DFT results

Within PBEsol, Nb2AgLiN3F3 [C2] (remark: doubtful: the cell and its end members may not have kept one structure) is found to have a formation energy referenced to the C2 phases of Li2Nb2N3F3 and Ag2Nb2N3F3 of -18.77 meV per atom.